rhombohedral CNNbTa [R-3m], R-3m order with 25% unlike pairs by PET-MAD-S 1.6 (machine-learned potential) -> average volume per atom 11.1 Å³ per atom
tetragonal Al₅As₂P₃ [I-4m2] by LAK -> average volume per atom 21.8 Å³ per atom
trigonal AuBr₂K [P-3m1] by PET-MAD-S 1.6 (machine-learned potential) -> average volume per atom 29.3 Å³ per atom
monoclinic AgIn [C2/m], +3% biaxial strain in the (001) plane by GGA-PBEsol -> average volume per atom 20.9 Å³ per atom